First-principles data

When the neutral point defect V_Ga (site 6 of 6) in Ga6P2AsSb3 in P1 (vs. pure elements, 24 atoms/cell) is calculated with PBEsol (remark: doubtful), the formation energy E_f is 2.0 eV.

When the point defect Bi_Mn in thortveitite-type Mn2P2O7 in C2/m (sublattice concentration 1/8) is calculated with PBEsol (remark: not the ground state), the total spin moment m_s of the cell is 36 Bohr magnetons and the max. atomic spin moment m_s is 4.369 Bohr magnetons.

When Ba substituting for Ca in Ca2AgGa6Sn in C222 (1 in 6) is calculated with r2SCAN, the ΔE_sub is -0.3 eV.

We ran r2SCAN on the neutral point defect V_In (site 1 of 3) in Al3GaIn3P7 in Cm (cell size N_atoms = 42) (remark: doubtful) and found that its total spin moment m_s of the cell is 1.046 Bohr magnetons.

When CoRb2S2 in Ibam is calculated with r2SCAN+rVV10 (remark: not the ground state), the max. atomic spin moment m_s is 2.432 Bohr magnetons.

When Cu3Ti3O in Fd-3m is calculated with HSE03 (remark: doubtful: the average over energy may be far from the value at the Fermi level itself, and can even change the other way), the DOS within ~0.4 eV of E_F is 0.676 states/eV per atom.

When Al substituting for Zn (site 1 of 2) in Cd2Zn3O5 in Imm2 (1 in 9) is calculated with HSE06, the ΔE_sub is -3.3 eV.

When Sr substituting for Mg in MgB4 in Pnma (1 in 8) is calculated with optB86b-vdW (remark: doubtful: it includes the strain energy of another functional's geometry), the ΔE_sub is 0.2 eV.

We ran rev-vdW-DF2 on the neutral point defect V_Se (6-fold site) in a sheet of In3Se4 (cell size N_atoms = 28) (remark: doubtful) and found that its work function φ is 5.2 eV.

We ran SevenNet-l3i5 (machine-learned potential) on Ag2PdCr in P4/mmm (remark: doubtful: it relaxed to a cell whose proportions differ from the given one's by over 8%) and found that its bulk modulus is 100 GPa.

When LaYMg4Cd2 in P4/mmm is calculated with vdW-DF2, the E_form is -0.1 eV atom⁻¹.

We ran r2SCAN on the point defect Li_Pt in MnP-type PtSi (sublattice concentration 1/16) and found that its ΔE_sub is 1.0 eV.

When the (11-20) facet of MoTaN2 in P-3m1 (8.6-Å-thick slab) is calculated with LDA, the DOS within ~0.2 eV of E_F is 0.462 states/eV per atom.

We ran r2SCAN on the point defect Pt_Ni in Ni2As in Fm-3m (sublattice concentration 1/16) and found that its ΔE_sub is 0.3 eV.

We ran PBEsol on a (110)-oriented film of RhNb4Ta3 (thickness ≈ 9 Å, Mo substituted for the outermost Nb) and found that its work function φ is 4.7 eV.

We ran r2SCAN on the point defect Cd_Ag in AgPd6Sb in P4/mmm (sublattice concentration 1/4) and found that its DOS within ~0.4 eV of E_F is 0.719 states/eV per atom.

We ran EAM (force field) on AlAg2Ti in Fm-3m and found that its atomic volume is 18 Å³ per atom.

We ran MVS on the (110) facet of Ni2Sc3Mg in P4/mmm (8.9-Å-thick slab) and found that its work function φ is 3.5 eV.

We ran vdW-DF3-opt2 on ZnZr3O in Cmcm and found that its atomic volume is 17 Å³ per atom.

We ran r2SCAN+rVV10 on a two-dimensional crystal of NiMn2O8 in P-3 (1-layer slab) and found that its valence band maximum below the vacuum level is 8.1 eV.

We ran SCAN on the neutral point defect V_C (site 1 of 2) in AlNb3C2N2 in P3m1 (cell size N_atoms = 32) and found that its DOS within ~0.4 eV of E_F is 0.411 states/eV per atom.

We ran r2SCAN+D3(BJ) on the point defect Pb_Nb in 1T-NbTe2 (doped with 11.1% lead) (remark: doubtful: the cells may differ in a second way, such as a distortion that only some of them made, so their differences needn't come from the stated change) and found that its lattice parameter a is 3.788 angstrom, its lattice constant c is 6.621 angstrom, its ⟨d⟩ from the doped site to its 6 NNs is 2.987 angstrom and its change in cell volume per atom is 1.841 %.

When the (100) facet of Ir4Fe3Cr in I4/mmm (3.7-Å-thick slab) is calculated with PBEsol (remark: doubtful), the work function φ is 5.1 eV.

When a neutral In vacancy (site 3 of 3) in In5Sn2Bi4 in P2/m (33-atom cell, from the pure elements) is calculated with r2SCAN (remark: doubtful: it includes the strain energy of another functional's geometry), the formation energy E_f is -0.3 eV.

When the (11-20) facet of Ag3Co4Ir in P3m1 (5.3-Å-thick slab) is calculated with HSE06, the calculated band-gap energy is 0.0 eV.

When PdRbF6 in R-3m is calculated with PET-MAD-S 1.6 (machine-learned potential), the elastic constant C44 is 6.32 GPa, the ν_H is 0.321, the longitudinal sound velocity v_l (polycrystalline) is 3.061 km s⁻¹, the polycrystalline transverse sound velocity is 1.571 km s⁻¹ and the θ_D^el is 209.0 K.

When a neutral Ca vacancy in Ca2Ga7Ge in P-4m2 (30-atom cell, from the pure elements) is calculated with PET-MAD-S 1.6 (machine-learned potential), the formation energy E_f is 2.1 eV.

When the point defect Mo_Ti in CsCl-type RuTi (sublattice concentration 1/16) is calculated with PBEsol, the DOS within ~0.4 eV of E_F is 0.404 states/eV per atom.

We ran LDA on the (100) facet of Ga3NPSb in Imm2 (7.3-Å-thick slab) and found that its surface energy γ is 0.6 J m-2.

We ran r2SCAN+SOC on the (100) surface of MgNb2Ir2 in P4/mbm (11.5 Å film) and found that its surface energy γ is 2.6 J m-2.

We ran PBEsol on the point defect Rh_In in In2Pt in Fm-3m (sublattice concentration 1/16) (remark: doubtful) and found that its ΔE_sub is 1.1 eV.

When MgAg2SnSe4 in C2 is calculated with HSE06, the calculated band-gap energy is 1.3 eV.